Calculated properties

formula	space group	system	theory	remark	energy of CH4's fragments side by side in r2SCAN [eV]
(001)-oriented LuRh4B4 surface	P4_2/nmc	-	r²SCAN	on (001), nearest to Lu and Rh	0.25
MnCo2Ga4	R-3m	(01-15) surface	r²SCAN	on (01−15), C next to Ga, H to Co and Mn	0.46
SrCaGe	Pnma	(001) surface	r²SCAN	on (001), C next to Ca and Sr, H to Ge	0.04
(112)-oriented CaZn2AlSi surface	I4mm	-	r²SCAN	on the Al side of (112), next to Al and Ca	-0.38
(02-21)-oriented PrAgAl2 surface	R-3m	-	r²SCAN	on (02−21), nearest to Al	-0.38
PrAuGa2	R-3m	(01-12) surface	r²SCAN	on (01−12), nearest to Ga and Pr	0.73
Sc2Pd3Sn	P-3m1	(11-20) surface	r²SCAN	on (11−20), next to Pd and Sc	-0.19
(011)-oriented ScFeAl surface	Amm2	-	r²SCAN	on the Sc2Al side of (011), C next to Al and Sc, H to Fe and Sc	-0.67
(010)-oriented YZr2Sn surface	Cmcm	-	r²SCAN	on (010), next to Y	0.95
(0001)-oriented DyRe2 surface	P6_3/mmc	-	r²SCAN	on (0001), nearest to Re	-0.96
NaAu2Zn3	P6/mmm	(10-10) surface	r²SCAN	on the NaZn side of (10−10), next to Zn	0.05
(110)-oriented Ta2MoIr surface	Fm-3m	-	r²SCAN	on (110), C next to Ta, H to Mo and Ta	-0.56
LiYbSb	Pnma	(210) surface	r²SCAN	on (210), C next to Li and Yb, H to Sb	0.86
(210)-oriented VNiGe surface	Pnma	-	r²SCAN	on (210), C next to V, H to Ni and V	-0.03
(100)-oriented Sc3Ge2 surface	P4/mbm	-	r²SCAN	on (100), nearest to Sc	-1.42
(11-20)-oriented YMgAu surface	P-62m	-	r²SCAN	on the Y2Mg side of (11−20), next to Y	-0.71
(001)-oriented Ta5Pd2 surface	I4/mmm	-	r²SCAN	on (001), C next to Pd, H to Pd and Ta	0.52
(102)-oriented DyPd4Si3 surface	P4/mmm	-	r²SCAN	on (102), nearest to Dy and Si	0.71
(103)-oriented DyNi2As2 surface	I4/mmm	-	r²SCAN	on (103), nearest to Ni	1.47
(110)-oriented chalcopyrite AgGaSe2 surface	-	-	r²SCAN	on (110), C next to Ga, H to Se	0.53
(131)-oriented TbNiGe3 surface	Cmmm	-	r²SCAN	on (131), next to Ni and Tb	0.60
Ca3AlAs3	Pnma	(100) surface	r²SCAN	on (100), C next to Ca, H to As and Ca	1.32
(10-12)-oriented SrAgP surface	P6_3/mmc	-	r²SCAN	on (10−12), C next to Sr, H to P	1.14
(001)-oriented LaFe2Al2B surface	P4/mmm	-	r²SCAN	on (001), C next to La, H to Al and La	-0.54
(100)-oriented layered perovskite Sr2VO4 surface	-	-	r²SCAN	on (100), C next to Sr, H to O	0.22
Nd3Au3Sb4	I-43d	(110) surface	r²SCAN	on (110), nearest to Au and Sb	0.54
(010)-oriented Cu2MgSiSeS3 surface	Pmn2_1	-	r²SCAN	on (010), C next to Cu, H to Cu and S	2.15
(110)-oriented Ta2Ni3 surface	P4/nmm	-	r²SCAN	on (110), next to Ta	-1.14
Sr2NbO4	I4/mmm	(001) surface	r²SCAN	on (001), C next to Sr, H to O	0.66
(112)-oriented MgAuZn2 surface	I4/mmm	-	r²SCAN	on (112), C next to Mg, H to Zn	1.11
Hf4Zr3N8	C2/m	(20-1) surface	r²SCAN	on the HfZr2N4 side of (20−1), C next to Zr, H to N	0.01
zinc-blende InSb	F-43m	(110) surface	r²SCAN	on (110), nearest to In and Sb	1.16